Calculated properties

Formula, Space group, Theory, Remark, Directional harmonic mean hole mass ⟨1/mh*⟩⁻¹ [m₀]
Cs3InF4, R3m, AM05, -, 3.024
CuMgRbTe₂, I4̄m2, PBEsol, doubtful, 0.475
CdSrCs₂Sb₂, P4̄m2, r2SCAN, -, 0.741
BaCsI₃, Cmcm, PBEsol, -, 1.179